Q: What does DFT-HSE06 give for TiFeAs (P-62m) (remark: doubtful: it includes the strain energy of another functional's geometry)?
A: The formation energy is -0.33 eV/atom.